Calculations on cubic TaNbV4 (space group No. 216) with DFT (PBEsol) yield a volume per atom of 15 Å³ per atom.
Calculations on rhombohedral CdIn2PbCl6 (space group No. 146) with vdW-DF yield a mh* (harmonic average over directions) of 3.709 m0.
With DFT (r2SCAN), we obtain for Zr3Pd4Bi2As2 (space group I-42m) a formation energy of -0.7 eV per atom.
With DFT (r2SCAN), we obtain for orthorhombic WMoAl2 (space group No. 47) a lowest optical-branch frequency at the BZ center (negative for an imaginary mode) of -106.2 cm-1.
With rev-vdW-DF2, we obtain for SrLi2S2 (space group P-3m1) a lowest optical-branch frequency at the BZ center (negative for an imaginary mode) of 155.9 cm-1.
Calculations on rhombohedral Ga7As6Sb (space group No. 160) with DFT (PBEsol) yield a volume per atom of 23 Å³ per atom.
Calculations on NaAgCaSnS4 (space group I-4) with DFT (r2SCAN) yield a volume per atom of 27 Å³ per atom.
Calculations on CuAgCoBr4 (space group I-4) (+3% uniaxial strain along [110], other dimensions held) with DFT (r2SCAN) yield a max. atomic spin moment ms of 2.506 Bohr magnetons, a strain energy of 2.005 meV atom⁻¹ and a uniaxial stress (+ tensile, − compressive) of 0.762 GPa.
With rVV10, we obtain for rhombohedral Mo3Te5Se (space group No. 146) a volume per atom of 26 Å³ per atom.
With GAM, we obtain for K3Li3P2 (space group R-3m) (remark: doubtful) a mean clamped-ion dielectric constant of 5.732 and a mean long-wavelength refractive index of 2.394.
Calculations on tetragonal CuGa3Bi2Te2 (space group No. 115) with DFT (r2SCAN) (remark: doubtful) yield a κL,c(300 K) of 7.329 W/(m·K).
With DFT (PBEsol), we obtain for tetragonal NbNi (space group No. 129) (remark: without LO-TO splitting) a highest optical phonon frequency at Γ of 251 cm-1.